Calculated properties

[r2SCAN ΔSCF] amorphous InGaZnO4, O atom (neighbours In at 2.09 Å (which has 5 O), In at 2.11 Å (6 O), In at 2.12 Å (6 O); 2.71 Å from the defect) at interstitial H (charge -1; as H on metal; nearest metals Zn at 1.7 Å, In at 1.9 Å, Zn at 2.4 Å, In at 3.1 Å and Ga at 3.5 Å) (remark: not checked against measurements; a learned potential made the glass; usually not the lowest form at this charge; without the cell's charged background, about 0.2 eV higher per unit of positive charge): core-electron binding energy shift ΔCEBE of O 1s from the O mean in the defect-free film = -0.89 eV
[PBEsol ΔSCF on HSE06 geometries] o-phase Hf0.5Zr0.5O2(100) on an amorphous SiO2 layer, O atom (bonded to 2 Zr at 2.10 to 2.20 Å and 2 Hf at 2.28 to 2.42 Å; 2.1 Å from the defect's centre; 2.5 Å into the orthorhombic Hf0.5Zr0.5O2 from the interface) at an O vacancy (charge +2; 3.0 Å into the orthorhombic Hf0.5Zr0.5O2 from the interface) in a stack (remark: atoms' shifts narrowly missed their lab check; one small model of the interface; the alloy is an ordered stand-in): core-level O 1s binding-energy shift (relative to the mean line inside the orthorhombic Hf0.5Zr0.5O2 without the defect) = 0.56 eV, initial-state part of the O 1s shift (relative to the mean line inside the orthorhombic Hf0.5Zr0.5O2 without the defect) = 0.63 eV, final-state (screening) component of the O 1s binding-energy shift with respect to the mean peak position inside the orthorhombic Hf0.5Zr0.5O2 without the defect = -0.07 eV
[r2SCAN ΔSCF] a-In–Ga–Zn–O with cation ratio In:Ga:Zn = 5:1:6, random atom, defect-free (remark: not checked against measurements; a learned potential made the glass): O 1s ⟨ΔE_b⟩ over 32 sites (zero at the mean O binding energy of the film without defects) = -0.04 eV, lowest of 32 site-resolved oxygen 1s binding-energy shifts, with the oxygen mean in the defect-free film taken as zero = -0.73 eV, ΔBE(O 1s) relative to the O mean in the defect-free film (max of 32 sites) = 0.93 eV, dispersion (1 s.d.) of oxygen 1s core-level shifts among 32 sites = 0.33 eV, relative O 1s binding energy (O mean in the defect-free film set to zero), mean across the 5 sites with 2 In + 2 Zn coordination = -0.06 eV, relative O 1s binding energy (O mean in the defect-free film set to zero), mean across the 5 sites with 3 In + 1 Zn coordination = -0.16 eV
[r2SCAN ΔSCF on r2SCAN+rVV10 geometries] F–Si(100)(2×1) with one Si–F bond per dimer atom, O atom (bonded to Mo) of intact adsorbed MoO2Cl2, coverage 0.85 per nm² (remark: not checked against measurements; a bond of the surface opens; less sure, as electrons probably drifted into a level that the hole pulls down): O 1s core-electron binding energy shift (ΔCEBE) relative to O bound to Mo in an isolated MoO2Cl2 molecule = -1.28 eV, screening term in ΔE_B(O 1s) relative to Mo-bound O in MoO2Cl2(g) = -2.08 eV
[LAK ΔSCF on r2SCAN geometries] amorphous In-Ga-Zn oxide (In:Ga:Zn = 3:1:1), O atom (of a hydroxyl; neighbours In at 2.23 Å (which has 6 O), In at 2.31 Å (6 O), In at 2.32 Å (7 O); H at 0.981 Å; 0.98 Å from the defect) at interstitial H (charge -1; as a hydroxyl; nearest metals In at 2.5 Å, In at 2.6 Å, In at 2.7 Å, Zn at 2.8 Å and In at 2.8 Å) (remark: a learned potential made the glass; metals trap two of the electrons, and in HSE06 such forms are almost never as stable as charge +1; includes a lasting rearrangement of the glass; without the cell's charged background, about 0.2 eV higher per unit of positive charge): core-electron binding energy shift ΔCEBE of O 1s from the O mean in the defect-free film = 1.31 eV
[LAK ΔSCF on r2SCAN geometries] amorphous oxide of In and Zn in the atomic ratio 1:1, O atom (neighbours In at 2.01 Å (which has 5 O), Zn at 2.08 Å (4 O), In at 2.12 Å (6 O), In at 2.38 Å (6 O)), defect-free, quenched sample 2 (remark: not checked against measurements; a learned potential made the glass): core-electron binding energy shift ΔCEBE of O 1s from the O mean in the defect-free film = -0.13 eV
[HSE06 ΔSCF on r2SCAN geometries] a-In–Ga–Zn–O with cation ratio In:Ga:Zn = 5:1:3, O atom (of a hydroxyl; neighbours Ga at 1.90 Å (which has 4 O), Zn at 1.99 Å (4 O); H at 0.966 Å; 0.97 Å from the defect) at interstitial H (charge +1; as a hydroxyl; nearest metals Ga at 2.4 Å, Zn at 2.5 Å, Zn at 2.6 Å, Zn at 3.1 Å and Ga at 3.2 Å) (remark: a learned potential made the glass; includes a lasting rearrangement of the glass; without the cell's charged background, about 0.2 eV higher per unit of positive charge): core-electron binding energy shift ΔCEBE of O 1s from the O mean in the defect-free film = 1.98 eV
[LAK ΔSCF on r2SCAN geometries] metal-insulator-metal stack (amorphous HfO2, TiN(001) electrodes, O excess of 5.2 atoms/nm²), O atom (bonded to 4 Hf at 2.03 to 2.54 Å; 0.2 Å from the defect's centre; 4.2 Å into the amorphous HfO2 from the electrode's outer plane) at an O vacancy (4.2 Å into the amorphous HfO2 from the electrode's outer plane) in a stack (remark: atoms' shifts narrowly missed their lab check; one small model of the interface; the stack has a lower, rebuilt form; includes a wider rearrangement of the stack; atoms move off their sites; the defect has rebonded away from its first site): O 1s binding energy shift with respect to the same atom without the defect = 0.25 eV
[r2SCAN ΔSCF] amorphous oxide of Ga and Zn in the atomic ratio 2:1, O atom (neighbours Ga at 1.85 Å (which has 4 O), Zn at 1.94 Å (4 O), Zn at 2.09 Å (4 O), Zn at 2.14 Å (2 O); 2.93 Å from the defect) at an O vacancy (charge 0; the missing O was bonded to 1 Ga and 2 Zn; nearest metals Zn at 1.3 Å, Ga at 1.8 Å, Zn at 2.8 Å, Ga at 3.0 Å and Zn at 3.1 Å) (remark: not checked against measurements; a learned potential made the glass; includes a lasting rearrangement of the glass): core-electron binding energy shift ΔCEBE of O 1s from the O mean in the defect-free film = 0.01 eV
[HSE06 ΔSCF on r2SCAN geometries] amorphous Ga2O3, O atom (neighbours Ga at 1.84 Å (which has 4 O), Ga at 1.85 Å (4 O), Ga at 1.88 Å (4 O); 3.72 Å from the defect) at an O vacancy holding one H (charge +1; as H on metal; the missing O was bonded to 3 Ga; nearest metals Ga at 1.7 Å, Ga at 1.9 Å, Ga at 2.1 Å, Ga at 3.3 Å and Ga at 3.4 Å) (remark: not checked against measurements; a learned potential made the glass; without the cell's charged background, about 0.2 eV higher per unit of positive charge): core-electron binding energy shift ΔCEBE of O 1s from the O mean in the defect-free film = 0.66 eV
[HSE06 ΔSCF] SiO2 on Si(001) under 1.5% biaxial compression, O atom (bonded to 2 Si at 1.59 Å with an angle of 167°; 5.8 Å into the amorphous SiO2 from the interface) in a stack (remark: atoms' shifts narrowly missed their lab check; one small model of the interface): ΔBE(O 1s) vs. the amorphous SiO2 interior mean = -0.10 eV
[HSE06 ΔSCF on r2SCAN geometries] amorphous In-Ga-Zn oxide (In:Ga:Zn = 1:1:2), O atom (of a hydroxyl; neighbours Zn at 1.97 Å (which has 4 O), Zn at 2.05 Å (4 O), In at 2.31 Å (5 O); H at 0.986 Å; 0.99 Å from the defect) at interstitial H (charge -1; as a hydroxyl; nearest metals Zn at 2.4 Å, Zn at 2.4 Å, Zn at 2.5 Å, Ga at 2.8 Å and In at 3.0 Å) (remark: a learned potential made the glass; it may ionize in a larger cell; metals trap two of the electrons, and in HSE06 such forms are almost never as stable as charge +1; without the cell's charged background, about 0.2 eV higher per unit of positive charge): core-electron binding energy shift ΔCEBE of O 1s from the O mean in the defect-free film = 0.97 eV